crystal & space group & system & functional & remark & result \\
\hline
HfSnS$_{4}$ & P$\bar{3}$m1 & - & HSE06+D3(BJ) & doubtful: it includes the strain energy of another functional's geometry & ΔH$_{f}$ -1.23 eV per atom \\
LuFCl2 & C2/c & at 16 GPa & PBEsol+D3 & - & calculated band-gap energy 4.67 eV \\
InAl4NAs4 & R3m & - & LAK & - & calculated band-gap energy 0.40 eV \\
CsKLuInCl$_{6}$ & R3 & - & PBEsol & without LO-TO splitting & highest-frequency Γ mode without LO–TO splitting 270 cm-1 \\
Sn$_{2}$CGe & P6$_{3}$mc & (10$\bar{1}$0) in-plane biaxial strain of -3.6%, no out-of-plane cell relaxation & HSE06 & - & calculated band-gap energy 0.00 eV \\
ordered Ge$_{0.5}$Si$_{0.5}$C & P$\bar{6}$m2 & 3 GPa & TM & - & calculated smallest valence-to-conduction band gap at the same k-point 1.589 eV \\
HfNbMo$_{3}$ & R3m & using the TaNbMo$_{3}$ cell parameters & PBEsol & - & basal-plane ρ$_{e}$-ph at 300 K 8.669 μΩ cm; ρ$_{c}$ (phonon-limited, 300 K) 10.83 μΩ cm; electron-phonon coupling constant λ 0.342; electron mean free path at 300 K 9.660 nm \\
Ti$_{2}$Pt & I4/mmm & - & r2SCAN & - & calculated density 10.15 g/cm^3; nearest-neighbor distance averaged over all atoms 2.726 Å; a-axis lattice constant 3.146 Å; length of lattice vector c 9.615 Å; Pt-site bond length averaged over the 8 nearest neighbours 2.726 Å \\
SnGe3 & P-4m2 & +1% biaxial strain in the (001) plane & MN15-L & - & mean density of states in a window of roughly ±0.2 eV centred on E$_{F}$ 0.021 states/eV per atom \\
LaPdGaZn & R3m & - & r2SCAN & - & basal-plane ρ$_{e}$-ph at 300 K 52.00 μΩ cm; ρ$_{c}$ (phonon-limited, 300 K) 128.0 μΩ cm; electron-phonon coupling constant λ 1.236; electron mean free path at 300 K 2.178 nm \\
ordered AgIn$_{2.5}$Al$_{0.5}$ & I4/mmm & - & MACE-MPA-0 (machine-learned potential) & - & volume per atom 23.4 Å^3/atom \\
Y$_{2}$Ag & I4/mcm & - & r2SCAN+SOC & - & volume per atom 27.7 Å^3/atom \\
Mo3RuCN & C2 & - & r2SCAN+SOC & - & mean density of states in a window of roughly ±0.4 eV centred on E$_{F}$ 0.629 states/eV per atom \\
BaCuSn & P$\bar{6}$m2 & using the BaAuSn cell parameters & HSE06 & - & mean density of states in a window of roughly ±0.2 eV centred on E$_{F}$ 0.563 states/eV per atom; average Fermi velocity 5.020 10⁵ m/s \\
Sc2SeTe2 & R-3m & - & r2SCAN+rVV10 & - & a-axis lattice constant 3.995 Å; length of lattice vector c 29.79 Å; calculated density 5.130 g/cm^3; nearest-neighbor distance averaged over all atoms 2.826 Å; shortest center-to-vertex distance in the Sc coordination polyhedron 2.817 Å; first-shell Sc bond distance (max.) 2.865 Å \\
NaTlTe$_{2}$ & P$\bar{6}$m2 & - & r2SCAN & - & mean density of states in a window of roughly ±0.2 eV centred on E$_{F}$ 0.040 states/eV per atom \\